| crystal | space group | case | method | remark | result |
|---|---|---|---|---|---|
| indium gallium oxide (amorphous, 2 In per 1 Ga) | - | In atom (neighbours O at 1.99, 2.03, 2.07 and 2.22 Å; nearest metal Ga at 3.00 Å; 2.51 Å from the defect) at an O vacancy (charge +2; the missing O was bonded to 3 In; nearest metals In at 2.2 Å, In at 2.3 Å, In at 2.5 Å, In at 3.4 Å and In at 3.4 Å) | LAK on r²SCAN geometries | such values missed their lab check, which had only other elements; a learned potential made the glass | ¹¹⁵In C_Q 465 MHz; quadrupole asymmetry parameter η 0.36 |
| tetragonal silicon dioxide | P41212 | α-cristobalite, uniaxial tension along [110], other stresses relaxed | r2SCAN meta-GGA | past the first instability in r2SCAN | Cauchy stress at 14.7% tensile strain 9.57 GPa |
| the aqueous cleavage of the Si-C bond of SiH-CH2 at a corner of the cage Si4(CH2)6, whose other corners bear H (a cluster model of SiC) by acid hydrolysis with H3O⁺ | - | 3 further explicit waters, etchant at 1 mol/L, dissociative path | LC-ωPBE-D3(BJ)/SMD//B3LYP-D4 | this method missed its lab check; probably too high, as the hydronium must stay beside the bond | ΔGRC relative to isolated reactants (T = 25 °C) 32.0 kJ/mol; ΔG‡(TS1) vs. separated reactants, 3 H transfers, 25 °C 167.6 kJ/mol; Gibbs energy at 25 °C of intermediate 1 (bond not yet cleaved) with respect to the infinitely separated reactants 162.4 kJ/mol; ΔG of IM2 relative to isolated reactants at 25 °C (bond broken, vacated site empty) 179.6 kJ/mol; free energy of the product complex with respect to the isolated reactants at 25 °C -25.4 kJ/mol |
| amorphous In-Zn oxide (In:Zn = 2:1) | - | O atom (bonded to 3 In; to 3 In and 1 Zn without the defect; 3.84 Å from the defect) at interstitial H (charge -1; as a hydroxyl; nearest metals In at 2.4 Å, In at 2.7 Å, In at 2.7 Å, In at 2.8 Å and Zn at 2.8 Å) | r2SCAN meta-GGA | not checked against measurements; a learned potential made the glass; the structure isn't a minimum in HSE06; it may ionize in a larger cell; metals trap two of the electrons, and in HSE06 such forms are almost never as stable as charge +1; without the cell's charged background, about 0.2 eV higher per unit of positive charge; with the core hole its sign may differ | initial-state O 1s binding energy relative to the average for oxygen in the defect-free film -0.44 eV; initial-state O 1s core-level shift (CLS) from the same atom's binding energy in the pristine structure -0.10 eV |